- Pd8Mn (space group I4/mmm): LDA average DOS within approximately ±0.2 eV of the Fermi level 1.532 states/eV per atom, spin polarization P close to the Fermi level 18.46 %, maximum local spin moment 3.745 μB
- Lu2CuN3 (space group Immm): HSE06 average DOS within approximately ±0.2 eV of the Fermi level 0.152 states/eV per atom
- Ni2Cu3Pt3Al2 (space group Pm): r²SCAN+rVV10 average DOS within approximately ±0.2 eV of the Fermi level 0.526 states/eV per atom, spin polarization P close to the Fermi level -27.38 %, maximum local spin moment 0.810 μB
- Ta6WSi (space group Pm-3): r2SCAN average DOS within approximately ±0.2 eV of the Fermi level 0.716 states/eV per atom, VRH shear modulus G 91.69 GPa, Hill Young's modulus EH 240.6 GPa, stiffness matrix element C11 350.4 GPa, stiffness matrix element C12 144.6 GPa, stiffness matrix element C44 84.88 GPa
- Fe3Ir (space group Immm): PBEsol average DOS within approximately ±0.2 eV of the Fermi level 0.954 states/eV per atom, average Fermi velocity 3.182 10⁵ m/s, spin polarization P close to the Fermi level 4.47 %, maximum local spin moment 2.575 μB
- Ta2Nb3Ti2 (space group R-3m): OFR2 average DOS within approximately ±0.2 eV of the Fermi level 1.709 states/eV per atom
- Ta2V3W (space group R-3m), -1% biaxial strain in the (11-20) plane: r2SCAN (remark: doubtful: the average over energy may be far from the value at the Fermi level itself, and can even change the other way) average DOS within approximately ±0.2 eV of the Fermi level 0.475 states/eV per atom
- SrPd2AsP3 (space group Imm2), under biaxial strain of +1.6% in the (010) plane, other dimensions fixed: r2SCAN average DOS within approximately ±0.2 eV of the Fermi level 0.189 states/eV per atom, strain energy 6.811 meV per atom, mean in-plane stress σ∥ (positive = tensile) 3.178 GPa
- manganese monosilicide (MnSi) (space group Pm-3m): OFR2 average DOS within approximately ±0.2 eV of the Fermi level 0.978 states/eV per atom, average Fermi velocity 3.900 10⁵ m/s
- Ge3SiC2 (space group Cm), at 7.5 GPa: PBEsol average DOS within approximately ±0.2 eV of the Fermi level 0.130 states/eV per atom
- Ti2MoGe2Si4 (space group C222), +0.75% biaxial strain parallel to (100): PBEsol average DOS within approximately ±0.2 eV of the Fermi level 0.310 states/eV per atom, strain energy 2.027 meV per atom, mean in-plane stress σ∥ (positive = tensile) 3.021 GPa
- MoCoGe (space group P63mc), at a pressure of 6 GPa: PBEsol average DOS within approximately ±0.2 eV of the Fermi level 0.961 states/eV per atom, relative enthalpy ΔH vs. the Pnma polymorph 82.57 meV per atom
- ZrW2TaC4 (space group C2/m): PBEsol average DOS within approximately ±0.2 eV of the Fermi level 0.272 states/eV per atom
- Zr2InN (space group P63/mmc), +1% uniaxial deformation along [0001]: HSE06 average DOS within approximately ±0.2 eV of the Fermi level 0.339 states/eV per atom, strain energy 0.919 meV per atom, uniaxial normal stress (compression negative) 1.633 GPa
- PbCdSnTe3 (space group Imm2): HSE06 average DOS within approximately ±0.2 eV of the Fermi level 0.055 states/eV per atom
- Ta3HgN (space group Cmcm), on the lattice of Ta3ZnN: HSE06 average DOS within approximately ±0.2 eV of the Fermi level 0.330 states/eV per atom
- Nb2TaMo6 (space group C2/m), -3% uniaxial strain along [100]: AM05 average DOS within approximately ±0.2 eV of the Fermi level 0.510 states/eV per atom
- Cu2HgSiSeTe3 (space group Cm), +1% biaxial strain parallel to (100): WC average DOS within approximately ±0.2 eV of the Fermi level 0.020 states/eV per atom
- AuPd4In (space group Cmmm): HSEsol average DOS within approximately ±0.2 eV of the Fermi level 0.238 states/eV per atom, VRH shear modulus G 49.42 GPa, Hill Young's modulus EH 135.5 GPa, Hill-averaged Poisson ratio 0.371, speed of sound (longitudinal, polycrystalline) 4.290 km s⁻¹, transverse elastic wave velocity in the polycrystal 1.942 km s⁻¹
- CuPdSn6 (space group R-3): PBEsol average DOS within approximately ±0.2 eV of the Fermi level 0.409 states/eV per atom
- Ag7Si2 (space group P-3m1): r2SCAN average DOS within approximately ±0.2 eV of the Fermi level 0.263 states/eV per atom
- Sc5SiTe4 (space group I4/m): r²SCAN+SOC average DOS within approximately ±0.2 eV of the Fermi level 0.593 states/eV per atom
- ZrAuCuIn (space group F-43m), on the lattice of ZrRhCuIn: WC average DOS within approximately ±0.2 eV of the Fermi level 0.355 states/eV per atom, average Fermi velocity 6.347 10⁵ m/s
- CuAl2-type dichromium boride: PBEsol average DOS within approximately ±0.2 eV of the Fermi level 0.863 states/eV per atom
- TiNbO4 (space group I-4m2): r2SCAN average DOS within approximately ±0.2 eV of the Fermi level 0.425 states/eV per atom, spin polarization P close to the Fermi level 78.52 %, maximum local spin moment 0.506 μB
- MgFeRh4Al2 (space group P4/mmm): optB88-vdW average DOS within approximately ±0.2 eV of the Fermi level 0.215 states/eV per atom, spin polarization P close to the Fermi level 13.04 %, maximum local spin moment 3.116 μB
- Au2CdGeSe2Te2 (space group Fmm2): r2SCAN average DOS within approximately ±0.2 eV of the Fermi level 0.069 states/eV per atom
- Ti3GaC (space group Pm-3m): rSCAN average DOS within approximately ±0.2 eV of the Fermi level 0.576 states/eV per atom
- V3Mo2 (space group R-3m): BEEF-vdW average DOS within approximately ±0.2 eV of the Fermi level 0.929 states/eV per atom
- Ni2Cu3Au3 (space group P2/m): AM05+SOC average DOS within approximately ±0.2 eV of the Fermi level 0.636 states/eV per atom, maximum local spin moment 0.180 μB, maximum on-site orbital magnetic moment (absolute value) 0.020 μB
- W2CrMn (space group Fm-3m), using the Nb2CrMn cell parameters: SCAN average DOS within approximately ±0.2 eV of the Fermi level 0.797 states/eV per atom, average Fermi velocity 3.604 10⁵ m/s, spin polarization P close to the Fermi level 50.24 %, maximum local spin moment 2.394 μB
- Ta4ZnSnC2 (space group P-6m2), using the Ta4ZnGaC2 cell parameters: mBEEF average DOS within approximately ±0.2 eV of the Fermi level 0.502 states/eV per atom